Calculated properties

Q: What does r2SCAN ΔSCF on r2SCAN+rVV10 geometries give for an O atom (in C3H6O; bonded to C, and to Si of the surface) of reacted acetone (turned into C4H9O (with CH3 from the slab, on Si)) on amorphous SiO2 with 4.1 Si-CH3 per nm² (coverage 0.69 per nm²) (remark: its lab check passed, but had no case like this; one small patch, and a learned potential made the glass; other products may be lower)?
A: The O 1s core-electron binding energy (CEBE) from the adsorbate-free substrate's vacuum level on a scale anchored to one measured line is 537.00 eV, the O 1s chemical shift referenced to the substrate's own O 1s line is -0.34 eV, the O 1s BE shift from the substrate line (initial-state part only) is -0.28 eV and the final-state term of ΔEB(O 1s) relative to the substrate peak is -0.06 eV.